{"compound": "free-standing (001) slab of tetragonal (P42/nmc) Hf0.5Zr0.5O2 with 5 cation layers", "system": "indices based on a 3.6 × 3.6 × 5.2 Å unit cell, layered Hf/Zr ordering, bare surfaces", "method": "one-shot HSE06 on r²SCAN+rVV10 orbitals and geometries", "remark": "not checked against measurements", "surface energy (mean of both faces) [J/m²]": 1.3, "energy relative to the bulk monoclinic (P21/c) phase [meV per cation]": 538.5, "energy of the crystal that it was cut from relative to the bulk monoclinic (P21/c) phase [meV per cation]": 125.5}
{"compound": "vacuum-separated ZrO2 (-111) slab containing 5 cation layers and constructed from the monoclinic structure (space group P21/c)", "system": "-3% in-plane biaxial strain, unpassivated", "method": "one-shot HSE06 on r²SCAN+rVV10 orbitals and geometries", "remark": "not checked against measurements", "surface energy (mean of both faces, relative to the equally strained crystal) [J/m²]": 0.9, "energy relative to the bulk monoclinic (P21/c) phase without strain [meV per cation]": 327.8, "energy of the equally strained crystal that it was cut from relative to the bulk monoclinic (P21/c) phase without strain [meV per cation]": 87.5}
{"compound": "a free-standing (011) film of 8 cation layers cut from monoclinic (P21/c) HfO2", "system": "with 3 × (O replaced by 2 F) on each face per 37 Å² cell", "method": "LDA on r²SCAN+rVV10 geometries", "remark": "not checked against measurements", "surface energy (mean of both faces, relative to the crystal and free HF and H2O at 0 K) [J/m²]": -0.8, "energy relative to the bulk monoclinic (P21/c) phase and free HF and H2O at 0 K [meV per cation]": -220.7, "energy change from the bare film (per O replaced by 2 F, taking up HF and giving off H2O, negative if favorable) [eV]": -2.010, "magnitude of the difference between its faces' vacuum levels [eV]": 0.00}